Simulation summary

Ag$_{3}$SF$_{6}$ [Cmc2$_{1}$] | r2SCAN+rVV10 | Bader partial charge averaged over Ag sites 0.50 e | Bader partial charge averaged over S sites 2.62 e | Bader partial charge averaged over F sites -0.68 e
gadolinium copper silicide Gd$_{2}$CuSi$_{3}$ [Fmmm] | r²SCAN | average volume per atom 19 Å³ per atom